Simulation summary

We ran GGA-PBEsol on PbSn₂S₃ (P3̄m1, No. 164) (-1.5% uniaxial strain along [1-100]) and found that its volume is 24.1 Å³ per atom.